Calculated properties

crystal  case  method  remark  result
nitrogen on the oxygen site near the interface of a-HfO₂ on a-InGaZn₄O₇  at a depth of 2.8 Å in amorphous HfO₂ from interface 2, with 3 Hf and 1 Zn nearest neighbors  HSE06  one site in one model; a metastable level; not converged with the cell's size; this method missed its lab check  0/-1 trap level above the valence band edge of amorphous InGaZn₄O₇ 1.75 eV; E_c − E(0/-1), amorphous InGaZn₄O₇ 0.72 eV; 0/-1 trap level above the valence band edge of amorphous HfO₂ 1.69 eV; E_c − E(0/-1), amorphous HfO₂ 3.86 eV
interstitial O atom in the vicinity of the a-Al₂O₃/a-InGaZn₄O₇ interface  on the a-Al₂O₃ side, 4.4 Å from interface 1, bonds to Al: 3 at charge +2, 4 at charge -2  TASK  one site in one model; a metastable level in HSE06; the glass itself may hold the carrier; the defect moves or rebonds away from this site; the same calculation in HSE06 missed its lab check  0/-1 trap level above the valence band edge of amorphous InGaZn₄O₇ 0.81 eV